First-principles data

In the lab, Cu3SbSe4 (I-42m) shows a density of 6 g/cm³ (298 K, pycnometric). When Cu3SbSe4 [I-42m, no. 121] is calculated with DFT-r2SCAN, the mass density is 5.76 g cm⁻³, the E_hull (compound itself excluded from the hull) is -6 meV/atom, the energy of cohesion is 3.28 eV per atom and the Fermi-level density of states is 0.24 per eV per atom. In the lab, K3Sb (Fm-3m) shows a density of 2.59 g/cm³ (cubic, BiF3 type, X-ray density). We ran r2SCAN+rVV10 on cubic potassium antimonide [Fm-3m, no. 225] and found that its mass density is 2.70 g cm⁻³, its E_hull (compound itself excluded from the hull) is -65 meV/atom and its energy of cohesion is 1.94 eV per atom. When MgAlON [Pca21, no. 29] is calculated with DFT-r2SCAN, the mass density is 3.04 g cm⁻³, the E_hull (compound itself excluded from the hull) is 85 meV/atom and the energy of cohesion is 5.45 eV per atom. Experiment gives Sb2Te3 (R-3m) a density of 6.5 g/cm³ (rhombohedral) and a cohesive energy of 2.53 eV per atom (heats of formation). When rhombohedral antimony(III) telluride is calculated with r2SCAN+rVV10, the mass density is 6.33 g cm⁻³, the E_hull (compound itself excluded from the hull) is -36 meV/atom and the energy of cohesion is 2.75 eV per atom. We ran DFT-r2SCAN on Ti6IrGa [Pm-3, no. 200] and found that its mass density is 7.14 g cm⁻³, its E_hull (compound itself excluded from the hull) is 8 meV/atom, its energy of cohesion is 5.22 eV per atom and its Fermi-level density of states is 0.63 per eV per atom. When KSr4(BO3)3 (Ama2) is measured, the density is 4.143 g/cm³ (powder, X-ray density, X-ray diffraction). We ran DFT-r2SCAN on KSr4(BO3)3 [Ama2, no. 40] and found that its mass density is 4.13 g cm⁻³, its E_hull (compound itself excluded from the hull) is -31 meV/atom and its energy of cohesion is 6.06 eV per atom. We ran DFT-r2SCAN on FeGaSn [Fddd, no. 70] and found that its mass density is 7.52 g cm⁻³, its E_hull (compound itself excluded from the hull) is 136 meV/atom, its energy of cohesion is 3.53 eV per atom and its Fermi-level density of states is 0.35 per eV per atom. When MgCoGe2O6 [C2/c, no. 15] is calculated with r2SCAN+U, the mass density is 4.91 g cm⁻³ and the E_hull (compound itself excluded from the hull) is 8 meV/atom.